First-principles data

## gaseous VF5, from the crystal with space group Pnma, 8 formula units per primitive cell
rev-vdW-DF2 results
lowest harmonic frequency: 112 1/cm